Relaxed structures from a DFT study of N on Si's site at the 90° Shockley partial in Si (Fd-3m)

They can include metastable forms and reference structures, such as a clean host or a free molecule. Learned potentials proposed many of the starting structures, and made any amorphous part.

The defect in the dipole's cell (NSi575, charge +1), relaxed in r2SCAN:
576
Lattice="18.8433 -18.9121 -0.0004 21.0148 18.9121 -0.0003 0 0 15.3992" pbc="T T T"
Si 16.431 -13.012 0.036
Si 23.078 -12.991 0.043
Si 18.651 -12.217 0.033
Si 25.253 -12.154 0.036
Si 11.924 -9.875 0.023
Si 7.481 -6.663 0.049
Si 9.71 -5.795 0.044
Si 30.708 3.297 0.026
Si 30.713 5.738 0.024
Si 32.933 6.631 0.035
Si 26.258 9.056 0.001
Si 28.499 9.849 0.03
Si 15.146 12.225 0
Si 21.758 12.211 0.036
Si 17.338 13.013 0.031
Si 23.975 12.995 0.046
Si 21.001 -16.155 0.096
Si 16.513 -15.376 0.07
Si 9.701 -3.378 0.066
Si 5.073 -2.752 0.105
Si 31.785 -2.841 0.122
Si 37.852 -0.401 0.138
Si 35.539 0.355 0.147
Si 35.304 2.721 0.069
Si 8.648 2.9 0.128
Si 4.338 3.566 0.099
Si 17.23 15.363 0.077
Si 23.873 15.357 0.087
Si 19.411 16.165 0.083
Si 2.476 0.398 0.185
Si 4.736 -0.396 0.256
Si 31.297 -0.564 0.419
Si 9.092 0.621 0.53
Si 11.363 0.63 1.423
Si 29.076 -0.614 1.48
Si 15.747 -0.396 1.693
Si 24.652 0.412 1.738
Si 26.436 -3.587 1.822
Si 13.152 -3.48 1.822
Si 19.904 -3.541 1.833
Si 28.645 -2.892 1.802
Si 15.452 -2.744 1.82
Si 22.139 -2.735 1.827
Si 22.403 -0.383 1.778
Si 18.01 0.395 1.758
Si 18.285 2.748 1.818
Si 24.964 2.757 1.839
Si 11.775 2.914 1.781
Si 20.522 3.548 1.832
Si 13.989 3.604 1.8
Si 14.05 5.946 1.84
Si 15.288 -9.849 1.923
Si 21.94 -9.848 1.917
Si 28.52 -9.789 1.867
Si 17.52 -9.062 1.914
Si 24.137 -9.039 1.909
Si 30.739 -6.775 1.864
Si 17.559 -6.696 1.875
Si 24.163 -6.694 1.872
Si 13.086 -5.863 1.876
Si 19.792 -5.903 1.869
Si 26.368 -5.922 1.851
Si 27.259 3.499 1.853
Si 20.632 5.909 1.869
Si 27.332 5.87 1.893
Si 29.601 6.6 1.944
Si 16.254 6.721 1.857
Si 22.865 6.698 1.88
Si 9.684 6.806 1.86
Si 16.272 9.071 1.89
Si 22.902 9.062 1.918
Si 11.904 9.821 1.867
Si 25.134 9.845 1.93
Si 18.476 9.857 1.911
Si 18.437 12.213 1.95
Si 17.665 -16.152 2.002
Si 19.872 -15.361 2.007
Si 13.079 -13.034 1.968
Si 19.771 -13.002 1.964
Si 15.305 -12.222 1.957
Si 21.972 -12.205 1.96
Si 10.815 -9.041 1.951
Si 10.83 -6.633 1.956
Si 32.917 -5.959 1.957
Si 6.327 -5.894 1.98
Si 32.856 -3.63 2.024
Si 6.252 -3.52 2.017
Si 34.99 -2.753 2.021
Si 8.473 -2.652 2.027
Si 31.941 2.64 2.011
Si 5.437 2.767 2.034
Si 34.161 3.506 1.995
Si 7.567 3.663 2.04
Si 7.505 5.995 1.968
Si 29.614 9.011 1.95
Si 25.113 12.216 1.965
Si 20.638 13.004 1.961
Si 20.527 15.364 2.002
Si 22.73 16.151 2.014
Si 1.375 -0.404 2.085
Si 38.961 0.395 2.06
Si 34.586 -0.413 2.167
Si 5.808 0.42 2.202
Si 32.302 0.306 2.332
Si 8.089 -0.314 2.389
Si 12.377 -0.305 3.419
Si 28.055 0.31 3.461
Si 25.76 -0.391 3.621
Si 14.672 0.408 3.595
Si 29.65 -3.737 3.748
Si 12.03 -2.65 3.739
Si 25.43 -2.735 3.736
Si 19.081 -0.397 3.696
Si 21.334 0.409 3.708
Si 14.995 2.756 3.72
Si 17.216 3.547 3.744
Si 10.772 3.762 3.732
Si 18.634 -9.845 3.845
Si 25.223 -9.822 3.84
Si 14.167 -9.057 3.845
Si 20.849 -9.051 3.838
Si 27.421 -9.042 3.794
Si 14.199 -6.674 3.806
Si 20.885 -6.689 3.8
Si 27.427 -6.723 3.78
Si 29.647 -6.04 3.779
Si 16.453 -5.906 3.795
Si 23.1 -5.885 3.792
Si 16.555 -3.541 3.752
Si 23.209 -3.526 3.757
Si 18.816 -2.752 3.754
Si 28.394 2.655 3.757
Si 21.607 2.762 3.759
Si 23.867 3.551 3.767
Si 17.318 5.909 3.783
Si 23.972 5.914 3.804
Si 10.777 6.067 3.775
Si 12.996 6.748 3.772
Si 19.537 6.698 3.795
Si 26.225 6.682 3.819
Si 13 9.069 3.794
Si 19.571 9.058 3.832
Si 15.198 9.844 3.83
Si 21.787 9.849 3.844
Si 20.994 -16.155 3.94
Si 16.543 -15.356 3.927
Si 16.445 -12.995 3.889
Si 23.075 -12.993 3.892
Si 18.662 -12.208 3.885
Si 25.251 -12.157 3.886
Si 11.928 -9.86 3.877
Si 7.483 -6.669 3.898
Si 9.711 -5.797 3.894
Si 9.701 -3.379 3.916
Si 5.073 -2.751 3.95
Si 35.343 2.754 3.936
Si 30.726 3.37 3.912
Si 4.333 3.564 3.946
Si 30.716 5.782 3.892
Si 32.945 6.653 3.891
Si 26.258 9.059 3.854
Si 28.503 9.839 3.88
Si 15.168 12.177 3.873
Si 21.756 12.212 3.88
Si 17.346 13.003 3.884
Si 23.974 12.996 3.892
Si 17.244 15.356 3.932
Si 23.874 15.358 3.93
Si 19.424 16.161 3.939
Si 31.778 -2.869 3.963
Si 37.933 -0.395 4.015
Si 2.467 0.398 4.014
Si 8.646 2.898 3.978
Si 4.73 -0.396 4.094
Si 35.673 0.399 4.064
Si 31.334 -0.595 4.377
Si 9.09 0.62 4.38
Si 29.078 -0.605 5.319
Si 11.36 0.629 5.274
Si 15.748 -0.395 5.547
Si 22.429 -0.383 5.622
Si 18.011 0.397 5.616
Si 24.694 0.405 5.573
Si 11.774 2.914 5.633
Si 28.519 -9.79 5.718
Si 30.739 -6.774 5.716
Si 17.561 -6.693 5.727
Si 24.169 -6.688 5.723
Si 13.087 -5.861 5.728
Si 19.794 -5.901 5.721
Si 26.375 -5.915 5.701
Si 26.443 -3.577 5.669
Si 13.153 -3.478 5.674
Si 19.907 -3.539 5.684
Si 28.659 -2.888 5.654
Si 15.453 -2.743 5.672
Si 22.143 -2.733 5.678
Si 18.283 2.75 5.668
Si 24.979 2.752 5.683
Si 20.519 3.549 5.684
Si 27.279 3.484 5.689
Si 13.988 3.604 5.654
Si 14.049 5.946 5.697
Si 20.63 5.91 5.72
Si 27.34 5.862 5.737
Si 16.255 6.715 5.716
Si 22.863 6.7 5.731
Si 9.683 6.805 5.711
Si 11.904 9.822 5.718
Si 13.086 -13.023 5.823
Si 19.779 -12.995 5.816
Si 15.313 -12.216 5.811
Si 21.979 -12.2 5.812
Si 15.292 -9.844 5.776
Si 21.945 -9.843 5.769
Si 17.523 -9.059 5.766
Si 10.816 -9.038 5.806
Si 24.142 -9.034 5.76
Si 10.831 -6.63 5.808
Si 32.923 -5.972 5.806
Si 6.324 -5.89 5.825
Si 7.503 5.994 5.819
Si 29.604 6.604 5.816
Si 29.615 9.015 5.811
Si 16.277 9.062 5.757
Si 22.9 9.065 5.767
Si 25.131 9.849 5.78
Si 18.481 9.851 5.762
Si 18.448 12.205 5.799
Si 25.11 12.22 5.814
Si 20.648 13 5.812
Si 17.687 -16.144 5.86
Si 19.888 -15.353 5.861
Si 32.861 -3.644 5.866
Si 6.248 -3.517 5.864
Si 34.998 -2.761 5.868
Si 8.47 -2.651 5.876
Si 1.417 -0.402 5.941
Si 39.029 0.41 5.924
Si 31.959 2.648 5.879
Si 5.432 2.767 5.883
Si 34.177 3.518 5.855
Si 7.563 3.662 5.889
Si 20.545 15.357 5.851
Si 22.744 16.15 5.863
Si 34.634 -0.415 6.022
Si 5.797 0.418 6.048
Si 8.082 -0.313 6.237
Si 32.363 0.32 6.246
Si 12.374 -0.306 7.269
Si 28.083 0.322 7.328
Si 14.667 0.407 7.444
Si 19.101 -0.397 7.547
Si 25.785 -0.389 7.474
Si 27.425 -9.036 7.646
Si 27.431 -6.715 7.632
Si 29.651 -6.03 7.631
Si 16.454 -5.906 7.647
Si 23.107 -5.88 7.644
Si 29.66 -3.727 7.607
Si 16.558 -3.54 7.604
Si 23.216 -3.521 7.607
Si 18.821 -2.75 7.606
Si 25.44 -2.73 7.587
Si 12.028 -2.649 7.589
Si 21.366 0.405 7.56
Si 28.405 2.661 7.608
Si 14.995 2.753 7.57
Si 21.613 2.76 7.606
Si 17.217 3.544 7.596
Si 23.873 3.544 7.612
Si 10.77 3.766 7.583
Si 17.321 5.903 7.637
Si 10.776 6.073 7.627
Si 19.538 6.698 7.647
Si 12.995 6.759 7.627
Si 16.45 -12.994 7.742
Si 23.079 -12.99 7.745
Si 18.667 -12.205 7.737
Si 25.254 -12.153 7.738
Si 11.929 -9.864 7.73
Si 18.637 -9.843 7.697
Si 25.227 -9.817 7.691
Si 14.166 -9.059 7.697
Si 20.854 -9.047 7.689
Si 7.478 -6.657 7.746
Si 14.2 -6.675 7.658
Si 20.891 -6.686 7.651
Si 9.709 -5.793 7.744
Si 23.973 5.909 7.651
Si 32.945 6.645 7.748
Si 26.226 6.676 7.663
Si 12.998 9.084 7.652
Si 19.573 9.058 7.685
Si 26.257 9.057 7.7
Si 21.789 9.849 7.696
Si 15.196 9.86 7.688
Si 28.495 9.857 7.726
Si 15.167 12.2 7.738
Si 21.759 12.211 7.734
Si 17.357 12.995 7.729
Si 23.976 12.997 7.745
Si 21.001 -16.153 7.796
Si 16.553 -15.354 7.782
Si 9.699 -3.376 7.766
Si 31.798 -2.883 7.804
Si 5.074 -2.751 7.804
Si 35.354 2.753 7.791
Si 8.644 2.901 7.828
Si 30.748 3.32 7.804
Si 4.339 3.567 7.799
Si 30.724 5.756 7.759
Si 17.268 15.343 7.769
Si 23.875 15.358 7.786
Si 19.443 16.16 7.781
Si 37.978 -0.394 7.855
Si 2.479 0.4 7.881
Si 35.737 0.409 7.895
Si 4.737 -0.395 7.954
Si 9.085 0.621 8.229
Si 31.385 -0.616 8.257
Si 11.357 0.629 9.123
Si 29.123 -0.58 9.192
Si 15.748 -0.396 9.392
Si 24.747 0.398 9.449
Si 26.454 -3.563 9.523
Si 13.152 -3.478 9.523
Si 19.914 -3.538 9.535
Si 28.665 -2.853 9.503
Si 15.452 -2.744 9.52
Si 22.155 -2.732 9.532
Si 22.463 -0.383 9.483
Si 18.011 0.395 9.458
Si 18.286 2.747 9.518
Si 24.981 2.751 9.532
Si 11.773 2.913 9.482
Si 20.523 3.549 9.532
Si 27.273 3.483 9.536
Si 13.987 3.602 9.501
Si 14.05 5.943 9.544
Si 15.286 -9.858 9.626
Si 21.949 -9.839 9.621
Si 28.526 -9.774 9.571
Si 17.519 -9.066 9.616
Si 24.147 -9.026 9.611
Si 17.561 -6.698 9.577
Si 24.178 -6.68 9.575
Si 30.743 -6.734 9.58
Si 13.086 -5.86 9.577
Si 19.795 -5.901 9.571
Si 26.385 -5.9 9.553
Si 20.632 5.91 9.569
Si 27.337 5.863 9.584
Si 29.591 6.634 9.645
Si 16.255 6.715 9.565
Si 22.865 6.698 9.579
Si 9.687 6.818 9.563
Si 29.608 9.035 9.649
Si 16.278 9.063 9.607
Si 22.902 9.063 9.618
Si 25.133 9.846 9.629
Si 11.906 9.852 9.576
Si 18.481 9.853 9.613
Si 17.685 -16.149 9.717
Si 19.888 -15.355 9.714
Si 13.073 -13.062 9.675
Si 19.78 -12.996 9.669
Si 15.301 -12.236 9.662
Si 21.981 -12.197 9.664
Si 10.815 -9.033 9.654
Si 10.83 -6.627 9.657
Si 6.324 -5.891 9.679
Si 32.923 -5.924 9.673
Si 32.88 -3.58 9.739
Si 6.249 -3.517 9.717
Si 35.046 -2.77 9.701
Si 8.47 -2.651 9.727
Si 5.438 2.771 9.736
Si 34.162 3.462 9.718
Si 7.568 3.668 9.741
Si 7.508 6.002 9.67
Si 18.447 12.207 9.655
Si 25.111 12.218 9.665
Si 20.647 13 9.664
Si 20.539 15.358 9.708
Si 22.74 16.151 9.719
Si 1.408 -0.401 9.803
Si 34.738 -0.426 9.838
Si 39.013 0.403 9.798
Si 31.961 2.511 9.795
Si 5.803 0.421 9.905
Si 8.085 -0.313 10.09
Si 32.461 0.115 10.18
Si 12.374 -0.306 11.117
Si 28.217 0.307 11.263
Si 14.669 0.407 11.292
Si 12.028 -2.649 11.439
Si 19.092 -0.399 11.388
Si 25.87 -0.391 11.354
Si 21.35 0.406 11.394
Si 14.996 2.753 11.418
Si 17.218 3.543 11.444
Si 10.772 3.764 11.432
Si 18.634 -9.848 11.547
Si 25.248 -9.79 11.541
Si 14.164 -9.06 11.545
Si 20.851 -9.048 11.539
Si 27.449 -8.989 11.495
Si 14.199 -6.676 11.506
Si 20.892 -6.686 11.501
Si 27.476 -6.652 11.483
Si 16.452 -5.908 11.495
Si 23.11 -5.876 11.494
Si 29.695 -5.897 11.485
Si 16.556 -3.542 11.451
Si 23.231 -3.517 11.462
Si 29.739 -3.549 11.466
Si 18.817 -2.752 11.452
Si 25.462 -2.725 11.451
Si 28.395 2.67 11.454
Si 21.613 2.76 11.454
Si 23.874 3.546 11.46
Si 17.322 5.904 11.486
Si 23.973 5.91 11.501
Si 10.777 6.07 11.474
Si 19.539 6.699 11.497
Si 26.226 6.675 11.513
Si 12.996 6.753 11.471
Si 13 9.075 11.493
Si 19.573 9.06 11.536
Si 21.79 9.849 11.546
Si 15.195 9.858 11.534
Si 21.005 -16.15 11.648
Si 16.541 -15.369 11.635
Si 16.441 -13.008 11.593
Si 23.088 -12.979 11.594
Si 18.658 -12.212 11.587
Si 25.264 -12.134 11.587
Si 11.929 -9.863 11.576
Si 7.479 -6.662 11.599
Si 9.709 -5.794 11.594
Si 9.699 -3.376 11.616
Si 31.861 -2.534 11.605
Si 35.35 2.711 11.647
Si 30.696 3.409 11.59
Si 4.343 3.574 11.65
Si 30.709 5.809 11.571
Si 32.94 6.648 11.588
Si 26.257 9.055 11.55
Si 28.497 9.85 11.579
Si 15.162 12.197 11.584
Si 21.759 12.211 11.586
Si 17.351 12.999 11.586
Si 23.976 12.996 11.595
Si 17.249 15.346 11.64
Si 23.873 15.357 11.638
Si 19.43 16.157 11.641
Si 5.073 -2.75 11.655
N 31.938 -0.743 11.657
Si 37.938 -0.403 11.729
Si 2.477 0.402 11.738
Si 8.646 2.899 11.678
Si 4.736 -0.394 11.806
Si 35.67 0.357 11.816
Si 9.089 0.621 12.081
Si 11.36 0.629 12.972
Si 29.23 -0.462 13.247
Si 15.747 -0.396 13.241
Si 22.432 -0.384 13.311
Si 18.01 0.395 13.305
Si 24.701 0.401 13.263
Si 11.775 2.913 13.331
Si 28.523 -9.778 13.415
Si 17.554 -6.705 13.425
Si 24.188 -6.67 13.423
Si 30.735 -6.748 13.403
Si 13.086 -5.862 13.426
Si 19.788 -5.907 13.419
Si 26.397 -5.88 13.405
Si 13.152 -3.479 13.372
Si 19.905 -3.543 13.381
Si 26.498 -3.536 13.384
Si 28.712 -2.772 13.392
Si 15.452 -2.744 13.369
Si 22.143 -2.735 13.375
Si 31.729 0.052 13.364
Si 18.286 2.747 13.366
Si 24.976 2.749 13.381
Si 20.522 3.548 13.38
Si 27.273 3.482 13.392
Si 13.989 3.602 13.351
Si 14.051 5.943 13.392
Si 20.632 5.91 13.419
Si 27.336 5.86 13.435
Si 16.256 6.715 13.413
Si 22.865 6.699 13.428
Si 9.686 6.815 13.408
Si 11.904 9.842 13.408
Si 19.779 -12.996 13.517
Si 15.276 -12.258 13.507
Si 21.981 -12.195 13.511
Si 15.274 -9.874 13.473
Si 21.952 -9.836 13.467
Si 17.509 -9.076 13.465
Si 10.814 -9.037 13.502
Si 24.151 -9.019 13.459
Si 10.829 -6.631 13.506
Si 6.325 -5.891 13.529
Si 32.89 -5.885 13.475
Si 32.83 -3.526 13.528
Si 31.826 2.49 13.47
Si 34.085 3.412 13.529
Si 34.056 5.815 13.514
Si 7.508 6 13.518
Si 29.596 6.615 13.502
Si 29.611 9.021 13.505
Si 16.277 9.063 13.453
Si 22.902 9.063 13.468
Si 25.134 9.845 13.479
Si 18.479 9.855 13.465
Si 18.443 12.21 13.508
Si 25.112 12.217 13.515
Si 20.645 13 13.516
Si 17.683 -16.152 13.565
Si 19.885 -15.356 13.564
Si 6.249 -3.518 13.567
Si 8.471 -2.651 13.577
Si 34.999 -2.732 13.556
Si 34.364 -0.444 13.642
Si 39.002 0.398 13.649
Si 5.438 2.77 13.585
Si 7.568 3.666 13.59
Si 20.534 15.357 13.561
Si 22.736 16.149 13.569
Si 1.401 -0.403 13.655
Si 5.804 0.42 13.755
Si 8.086 -0.313 13.94
Si 12.376 -0.306 14.967
Si 27.967 0.333 15.084
Si 14.67 0.407 15.141
Si 19.089 -0.398 15.237
Si 25.711 -0.392 15.202
Si 21.347 0.407 15.243
Si 27.424 -9.037 15.343
Si 20.885 -6.693 15.348
Si 27.431 -6.717 15.331
Si 29.649 -6.034 15.329
Si 16.45 -5.91 15.344
Si 23.1 -5.886 15.34
Si 29.669 -3.732 15.307
Si 16.555 -3.543 15.3
Si 23.208 -3.529 15.306
Si 18.817 -2.753 15.301
Si 25.428 -2.738 15.29
Si 12.029 -2.65 15.288
Si 28.359 2.658 15.332
Si 14.997 2.752 15.268
Si 21.611 2.76 15.304
Si 17.218 3.543 15.293
Si 23.87 3.547 15.309
Si 10.773 3.766 15.281
Si 17.322 5.903 15.334
Si 10.778 6.073 15.322
Si 19.539 6.698 15.346
Si 12.996 6.758 15.318
Si 12.997 9.082 15.336
Si 18.629 -9.853 15.393
Si 25.226 -9.818 15.389
Si 14.16 -9.065 15.393
Si 20.846 -9.054 15.386
Si 14.197 -6.68 15.354
Si 23.973 5.91 15.35
Si 26.226 6.676 15.364
Si 19.573 9.059 15.385
Si 21.789 9.848 15.396
Si 15.188 9.879 15.367
